First-principles data

We ran HSE06+D3 on BiGaF₈ (C2/m, no. 12) and found that its total magnetic moment per atom is 0.00 μ_B/atom.
When Ga₇TcSi₈O₂₈ (P1, no. 1) is calculated with DFT-r2SCAN (remark: the magnetic order is undecided), the total magnetic moment per atom is 0.05 μ_B/atom.
We ran r2SCAN+rVV10 on Tl₄Ta₃WO₁₂ (R-3m, no. 166) and found that its total magnetic moment per atom is 0.00 μ_B/atom.
When Sr₇Cu₁₆MgO₂₄ (P1, no. 1) is calculated with r2SCAN+U, the total magnetic moment per atom is 0.00 μ_B/atom.